First-principles data

compound  symmetry  case  theory  result
monoclinic ScInAl$_4$N$_6$  No. 8  biaxially strained by -3% in the (001) plane  DFT-PBE  maximum distance from N to its first-shell neighbors 2.192 angstrom; (001) out-of-plane strain 2.223 %
orthorhombic Ti$_3$MoN$_2$  No. 44  +1.5% [010] uniaxial strain  DFT-r2SCAN  maximum distance from N to its first-shell neighbors 2.122 angstrom
monoclinic Ga$_3$AlN$_2$AsP  No. 8  biaxially strained by +1.5% in the (010) plane  DFT (LDA)  maximum distance from N to its first-shell neighbors 2.062 angstrom; (010) out-of-plane strain -1.183 %
ZrTi4N5  Immm  -  DFT-r2SCAN  maximum distance from N to its first-shell neighbors 2.228 angstrom
monoclinic Ga$_5$AlN$_6$  No. 8  -3.6% [010] uniaxial strain  DFT-PBE  maximum distance from N to its first-shell neighbors 1.984 angstrom; mean lateral strain ε$_{lat}$ 0.817 %
orthorhombic Nb$_3$N$_5$  No. 63  +3.6% [100] uniaxial strain  DFT-PBE  maximum distance from N to its first-shell neighbors 2.296 angstrom; mean lateral strain ε$_{lat}$ -1.242 %
orthorhombic Y$_2$Sc$_4$AlN$_7$  No. 44  -  DFT-PBE  maximum distance from N to its first-shell neighbors 2.389 angstrom
Si5GeN8  Pm  +2.4% uniaxial strain along [010]  DFT-PBEsol  maximum distance from N to its first-shell neighbors 1.837 angstrom; mean lateral strain ε$_{lat}$ -0.466 %